DFT results

bare r-TiO2(110) (rutile phase), surface Ti atom (bonded to 5 O, and to Cl of the adsorbate; 1.3 Å below the adsorbate-free surface's top heavy atom; one of 2 alike) beside the adsorbed product of the step Si2Cl6 → SiCl3* + SiCl3* (SiCl3 = trichlorosilyl), surface concentration Γ = 0.87 nm⁻² by r2SCAN on r2SCAN+rVV10 geometries (remark: the product may have lower forms; less sure, as electrons probably drifted into a level that the hole pulls down) => q_Bader(Ti) with the core hole (hole charge included) 2.05 e